First-principles data

DFT (r2SCAN) run on P at the Σ3 (112)[1-10] symmetric tilt grain boundary (coherent twin) in bcc W, substituting for W, 1.36 solute atoms per nm² finished: shortest phosphorus-tungsten distance = 2.58 angstrom, q_Bader(P solute) = -0.98 e, change in grain boundary normal expansion with respect to the clean boundary = -0.05 angstrom